We ran HSE06+BSE on N4Sc2SnZn (I-4) and found that its refractive index at 589 nm with excitons is 2.593. When InN3Sc2 (P-3m1) is calculated with G0W0+BSE, the refractive index at 589 nm with excitons is 3.136. We ran G0W0+BSE on AlBN2 (R3m) and found that its refractive index at 589 nm with excitons is 2.231. When HfO3Sr (R-3) (+2% isotropic strain within the (0001) plane) is calculated with HSE06+BSE, the refractive index at 589 nm with excitons is 2.010. When rhombohedral LaGaO3 (R-3c) is calculated with HSE06+BSE, the refractive index at 589 nm with excitons is 2.181. When CsCl-type CsI is calculated with HSE06+BSE, the refractive index at 589 nm with excitons is 2.046. Experiment gives it a refractive index of 1.84 (emission peak 420 nm). We ran HSE06+BSE on KNaTl2Cl4 (P2/m) and found that its refractive index at 589 nm with excitons is 2.121. When H2ILa (P-3m1) (+5.4% shear deformation between [11-20] and [0001]) is calculated with HSE06+BSE, the refractive index at 589 nm with excitons is 2.563. When SrCaO2 (P4/mmm) is calculated with HSE06+BSE, the refractive index at 589 nm with excitons is 2.031. We ran HSE06+BSE on Ga3Ge2O14SbSr3 (P321) and found that its refractive index at 589 nm with excitons is 1.885. We ran HSE06+BSE on chalcopyrite InLiS2 and found that its refractive index at 589 nm with excitons is 2.431. Experimentally, InLiS2 (Pna21) has a refractive index of 2.2344 (single crystal, at 650 nm, greatest principal value, as-grown). When CdO3Zr (Pnma) (lattice parameters set to CaZrO3 values) is calculated with G0W0+BSE, the refractive index at 589 nm with excitons is 2.307.